Simulation summary

We ran TASK on an O vacancy near the interface of amorphous SiO2 on amorphous InGaZnO4 (model 2) (1.2 Å into the amorphous InGaZnO4 from interface 1, at a site bonded to 1 In + 2 Zn) (remark: one site in one model; one charge is only metastable; the glass itself may hold the carrier; the defect moves or rebonds away from this site; a nearby site is lower; not converged with the cell's size; a lower structure may be missing; the same calculation in HSE06 missed its lab check) and found that its transition level above valence band of amorphous InGaZnO4 (+2/+1) is 3.09 eV.
When Al substituting for Ga, with F added, near the a-Al2O3/a-InGaZnO4 interface (in the amorphous InGaZnO4, 0.4 Å away from interface 1) is calculated with HISS (remark: one site in one model; a metastable level in HSE06; the glass itself may hold the carrier; includes a wider rearrangement of the stack; the same calculation in HSE06 missed its lab check), the transition level above valence band of amorphous InGaZnO4 (+2/+1) is 2.92 eV and the transition level above valence band of amorphous InGaZnO4 (+1/0) is 2.59 eV.